crystal & space group & functional & energy of mixing from MgCu2GeSe4 and MgCu2GeTe4 in the I-42m structure [meV/atom] \\
\hline
MgCu2GeTe2Se2 & Fmm2, orthorhombic & DFT-LDA & 16.44 \\